Simulation summary

compound & space group & system & method & remark & result \\
\hline
TaNbO5 & P21/m & (010) surface plane, 3.8 Å thin film & CHGNet 0.3.0+D3(BJ) (machine-learned potential) & - & surface energy σ 0.61 J/m2 \\
Heusler FeCo2In & Fm-3m & (110) surface plane, 8.3 Å thin film & PW91 & doubtful: it includes the strain energy of another functional's geometry & surface energy σ 1.59 J/m2 \\
Ti2CN & R-3m & - & WC & - & N(E) within ~0.2 eV of E_F 0.321 states/eV per atom; Fermi velocity averaged over the Fermi surface 6.180 10⁵ m/s \\
In5GaTe6 & - & sheet & PBEsol & - & mean distance to the closest neighbouring atom 2.740 Å; vertical distance between the top and bottom atoms 5.634 Å; cell length a 4.229 Å; cell length b 21.99 Å; mean Te–neighbor distance (3 nearest neighbors) 2.803 Å \\
FeCoNi & I4mm & - & PET-OMat-S (machine-learned potential) & without LO-TO splitting & ω_max(Γ) 259 1/cm \\
Bi2Sb2S3Te3 & Cm & free-standing 2D crystal, thickness of 2 layers & PBEsol+D3(BJ) & - & electron affinity χ 4.66 eV \\
GeSiO4 & C2221 & P substituting for O (site 1 of 2), 1 in 16 & PBE+D3(BJ) & - & total spin moment m_s of the cell 1 Bohr magnetons; largest single-site spin moment (m_max) 0.376 Bohr magnetons \\
InAlO3 & R3m & (11-20) surface, 9.7 Å film & r²SCAN & doubtful: it includes the strain energy of another functional's geometry & surface energy σ 1.48 J/m2 \\